Calculated properties

1. polar orthorhombic (Pca21) ZrO2 with Al on 6.25% of the cation sites and compensating vacancies on 1.56% of the O sites, (111) film at +1% biaxial strain, one quasi-random Zr30Al2O63 cell: DFT (LDA) (remark: not checked against measurements) cell parameter a 5.216 Å, b-axis length 5.013 Å, unit-cell parameter c 5.022 Å
2. La,Ga-codoped polar orthorhombic (Pca2_1) ZrO₂ with La on 3.12% and Ga on 3.12% of the cation sites and compensating vacancies on 1.56% of the O sites, zero stress, one Zr₃₀LaGaO₆₃ special quasirandom structure (SQS): DFT-HSE06 (remark: not checked against measurements) cell parameter a 5.271 Å, b-axis length 5.054 Å, unit-cell parameter c 5.107 Å
3. vacancy-compensated Lu-doped Pca2₁ ZrO₂, Lu on 18.8% of cation sites and vacancies on 4.69% of O sites, zero stress, one Zr₂₆Lu₆O₆₁ special quasirandom structure (SQS): DFT-PBEsol (remark: not checked against measurements; the polar phase is strongly distorted) cell parameter a 5.215 Å, b-axis length 5.106 Å, unit-cell parameter c 5.122 Å
4. rutile-phase TiO₂ containing 1 Ba and 2 Ta in place of Ti atoms per 8 formula units, lowest-energy config. found, stress = 0, SG Cm, ideal rutile axes, a ≤ b: DFT (LDA) (remark: not checked against measurements; the rutile cell is probably only metastable; the rutile cell is partly reconstructed) lattice parameter along the a axis 5.175 Å, cell length b 5.175 Å, c-axis length 3.053 Å, cell volume per formula unit 39.57 Å^3, maximum deviation from 90° of the angles between lattice vectors 14.2 degrees